{"compound": "CoPdNi2", "space_group": "P4/mmm", "system": "(110) surface, 7.3 Å film", "method": "HSE06", "computed band gap E_g [eV]": 0.00}
{"compound": "Ta5Cr", "space_group": "Cmmm", "system": "(010) surface, 13.6 Å film", "method": "HISS+SOC", "computed band gap E_g [eV]": 0.00}